| Crystal | Symmetry | Case | Theory | Remark | Sharvin conductance [G₀] | Specific ballistic conductance Gb/A [×10¹⁵ S/m²] | Bulk-normalized ballistic conductance per area | Ratio of electrical conductivity to that of the bulk for a common constant relaxation time | Majority-spin fraction of the ballistic conductance [%] |
|---|---|---|---|---|---|---|---|---|---|
| tungsten carbide | P-6m2 | isolated [0001] wire in vacuum, 0.43 nm in diameter,, longitudinal transport at 300 K, one 4-atom W2C2 unit per period | DFT-r2SCAN | not checked against measurements; partly reconstructed from the ideal cut; a lower magnetic state may have been missed; magnetic here, unlike the bulk, perhaps spuriously; another spin state competes | 1.87 | 0.981 | 4.43 | 4.86 | 53 |